Simulation summary

| crystal | system | method | remark | result |
|---|---|---|---|---|
| reaction Hf(CpH)Cl* → Hf(CpH)* + Cl* on Hf/N-terminated HfN(100) | - | RPBE//rev-vdW-DF2 | - | activation barrier relative to the adsorbed reactant 0.89 eV |
| Al(CH3)3F* → Al(CH3)3* + F* on Al/Ru-terminated RuAl(110) | - | rev-vdW-DF2 | this method missed its lab check; a bond is so stretched that an adsorbate may be little more than its pieces; only an estimate, as no saddle converged | activation barrier relative to the adsorbed reactant 0.27 eV |
| the reaction HCHO* → CH2* + O* on Ru(0001) precovered with 3.1 Me-amd per nm² | 1.59 nm² cell, Me-amd: N,N'-dimethylacetamidinate | optB88-vdW//rev-vdW-DF2 | the same calculation in rev-vdW-DF2 missed its lab check on clean surfaces' barriers | activation barrier relative to the adsorbed reactant 0.81 eV; E_a,rev (from separately adsorbed products) 1.92 eV |
| the reaction Al(CH2CHCH2)(C2H5)2* → Al(C2H5)2* + CH2CHCH2* on Al-terminated NiAl(100) | - | RPBE//rev-vdW-DF2 | - | activation barrier relative to the adsorbed reactant 0.02 eV; saddle-point energy with respect to the gaseous reactant -1.20 eV |
| elementary step CH3CH2I* → CH2CH2I* + H* on CO-covered Ir(111) with 7.8 preadsorbed CO per nm² | 1.03 nm² cell | RPBE//rev-vdW-DF2 | the layer rearranges into a higher form than its reference, and a lower one may exist; the barrier may be too high, as the path starts above the reactants' lowest state; the reactant is unbound in this method, so this means little | activation barrier relative to the adsorbed reactant 2.41 eV |
| the reaction CHNH* → CNH* + H* on Pt(111) | - | r²SCAN+rVV10//rev-vdW-DF2 | the same calculation in rev-vdW-DF2 missed its lab check | activation barrier relative to the adsorbed reactant 0.88 eV |
| the reaction MoF6* → MoF5* + F* on Si-terminated Mo3Si(110) precovered with 14.8 H per nm² | 1.35 nm² cell | rev-vdW-DF2 | this method missed its lab check on clean surfaces' barriers | activation barrier relative to the adsorbed reactant 0.35 eV |
| Rh(100): cyclo[C(O)CCH2CHCHCHCHCH]* → cyclo[C(O)CCH2CHCHCCHCH]* + H* | - | optB88-vdW//rev-vdW-DF2 | the same calculation in rev-vdW-DF2 missed its lab check | activation barrier relative to the adsorbed reactant 0.52 eV |
| elementary step CH2C(CH2)N* → CH2CN* + CH2* over the Ni/Si termination of NiSi(111) after deposition of 2.6 Ni atoms per nm² | 1.16 nm² cell | RPBE//rev-vdW-DF2 | the barrier may be too low, as DFT didn't follow the whole path | activation barrier relative to the adsorbed reactant 1.42 eV; E_a,rev (from separately adsorbed products) 1.19 eV; transition-state energy relative to that on the clean surface, both referenced to the gas phase 0.23 eV |
| N(CH3)2 dissociation step Mo((CH3)3CN)2(N(CH3)2)2* → Mo((CH3)3CN)2(N(CH3)2)* + N(CH3)2* on Mo(110), CO precoverage 9.1 nm⁻² | 1.75 nm² cell | RPBE//rev-vdW-DF2 | the reactant is unbound in this method, so this means little; the top lies below the separated reactants or products | activation barrier relative to the adsorbed reactant -0.13 eV |
| the reaction Co(tmeda)Cl2* → Co(CH3N(CH3)CH2CHN(CH3)CH3)Cl2* + H* on Si-terminated CoSi2(111) precovered with 5.4 CH3 per nm² | 1.49 nm² cell, tmeda: tetramethylethylenediamine | rev-vdW-DF2 | this method missed its lab check on clean surfaces' barriers; the surface itself rearranges; only an estimate, as no saddle converged | activation barrier relative to the adsorbed reactant 1.02 eV |
| Cl loss from SiHCl3* to form SiHCl2* and Cl* on the Si-terminated (111) facet of C54-type TiSi2 already bearing 5.9 I adatoms per nm² | 1.36 nm² cell | RPBE//rev-vdW-DF2 | the layer has a lower arrangement that the search missed; the surface itself rearranges; only an estimate, as no saddle converged; the reactant is unbound in this method, so this means little | activation barrier relative to the adsorbed reactant 2.66 eV |